Simulation summary

Formula  Space group  System  expt.  Theory  Remark  Total (electronic + ionic) dielectric constant
YLuO3 (yttrium lutetium oxide)  P3m1, #156  -  -  DFT-PBE  -  21
MgBeO2  P3m1  +1% uniaxial strain along [1-100]  -  DFT-PBEsol  -  11
BaS3 (barium trisulfide)  P-42_1m, #113  -  -  DFT-PBEsol  -  13
wurtzite magnesium telluride  P6_3mc, #186  +4.5% biaxial strain parallel to (10-10)  unstrained MgTe (β, wurtzite, P63mc): static permittivity = 6.1  DFT-PBEsol  -  8
Cs2ClBr  Fm-3m, #225  -  -  DFT-PBEsol  -  9
ScGaAl2N4  P4mm  -  -  DFT-PBE  doubtful  53
α-PbO2-type tin(IV) oxide  -  uniaxial [100] strain of -2.25%  unstrained SnO2 (cassiterite, P42/mnm): static permittivity = 14 (natural mineral grains)  DFT-r2SCAN  -  12
LaCuOSe (lanthanum copper oxyselenide)  P4/nmm, #129  -  -  DFT-PBEsol  -  20
half-Heusler ZrCoBi  -  uniaxial [001] strain of -1%  -  DFT-PBEsol  -  29
RbBF4 (rubidium fluoroborate)  Cmcm, #63  -  -  DFT-PBEsol  -  4
NaAgH2O2  P2_12_12, #18  -  -  DFT-PBEsol  -  13
TlBr (thallous bromide)  Pm-3m, #221  in the TlCl lattice  unstrained TlBr (BCC, Pm-3m): static permittivity = 29.8 (300 K)  DFT-PBEsol  doubtful  25
cubic rubidium trifluorocadmate  Pm-3m, #221  -  -  PBE+D4  -  15
InGaAl2N4 (indium gallium aluminum nitride)  I-4, #82  at 2.5 GPa  -  DFT-PBEsol  -  10
fluorite-type strontium dichloride  Fm-3m, #225  starting from the CaF2 prototype  static permittivity = 9.19 (298 K)  DFT-PBEsol  -  8
Sc5GaN6 (scandium gallium nitride)  P-6m2, #187  -  -  DFT-PBEsol  -  31
Sn4Se5S3  Cm, #8  uniaxial [001] strain of +4.5%, laterally clamped  -  PBE+D3(BJ)  doubtful  17
Al2PAs  P3m1, #156  -  -  DFT-PBE  -  11
LaAgO2 (lanthanum silver oxide)  P6_3/mmc, #194  at 20 GPa  -  DFT-PBE  -  10
calcite-type gallium orthoborate  -  -  -  DFT-PBE  -  11
Cs2PtH3F3  Fmm2, #42  -  -  DFT-PBEsol  -  6
GeSiO4  I4_1md, #109  -  -  DFT-PBE  -  14
MgH4O2Cl2  C2/m  +1.12% shear strain between [001] and [010]  -  DFT-PBE  -  5
alpha-boric oxide  -  -  B2O3 (amorphous): static permittivity = 3.2 (trace sodium oxide impurity)  DFT-PBEsol  -  6
LuSiGeNbO8  I-4m2, #119  at 8 GPa  -  DFT-r2SCAN  -  14
Sc3InAlN5  R3m  -  -  DFT-PBE  -  43
zinc-blende GaP  F-43m  -  static permittivity = 11.1 (zincblende, 298 K)  DFT-PBEsol  -  13
B3 aluminium antimonide  -  biaxially strained by -4.5% in the (001) plane, cell otherwise fixed  unstrained AlSb (F-43m): static permittivity = 11 (300 K)  DFT (LDA)  -  12
cadmium thiogallate (CdGa2S4)  -  -  static permittivity = 9.6 (along c, 300 K)  DFT-PBE  -  10
rocksalt silver monochloride  -  in the NaCl lattice  unstrained AgCl (Fm-3m): static permittivity = 11.2 (298 K)  DFT-PBE  -  22
KMgHBr2  Pmmm, #47  in the RbMgHBr2 lattice  -  DFT-PBEsol  -  11
H4MgZnO4  C2/m  -  -  PBE+D3(BJ)  -  9